| Formula | Space group | Functional | Remark | Bulk/shear modulus ratio | Compressional wave velocity [km s⁻¹] | Shear wave velocity [km s⁻¹] | Average sound speed v_avg [km s⁻¹] | θ_Debye [K] | Minimum phonon thermal conductivity [W m⁻¹ K⁻¹] |
|---|---|---|---|---|---|---|---|---|---|
| tetragonal Pd3InAl2 | P4/mmm, #123 | DFT-r2SCAN | metallic, and in good metals electrons carry most of the heat | 2.88 | 5.01 | 2.44 | 2.74 | 329 | 0.89 |
| rhombohedral Rb3Sc(OH)6 | R-3c, #167 | DFT-r2SCAN | - | 2.18 | 3.69 | 1.97 | 2.20 | 276 | 0.76 |
| orthorhombic TeS | P2_12_12_1, #19 | r²SCAN+rVV10 | - | 1.93 | 2.01 | 1.11 | 1.24 | 116 | 0.23 |
| Co2Sn13 | P-1 | DFT-r2SCAN | metallic, and in good metals electrons carry most of the heat | 2.31 | 3.47 | 1.82 | 2.04 | 205 | 0.45 |